Computed values

compound	space group	case	method	remark	isotropic hyperfine interaction with the oxygen-17 nucleus [MHz]	¹⁷O dipolar hyperfine coupling T (A∥ = a_iso + 2T) [MHz]	¹⁷O nuclear quadrupole coupling e²Qq/h [MHz]	Voronoi atomic spin population ρ [electrons]
orthorhombic HfO₂	Pca2₁	pair made of a strontium-on-hafnium substitution and a tantalum-on-hafnium substitution (Sr_Hf–Ta_Hf), charge 0, spin 1/2, about C1 symmetry, nucleus: O with 1 O at 2.08 Å and 4 Hf at 2.19 to 2.31 Å, 2.08 Å from the atom with the most spin	DD-PBE0 on HSE06 geometries	this charge is never the stable one; the electron may be partly the host's own	-70.9	-58.7	-5.45	0.355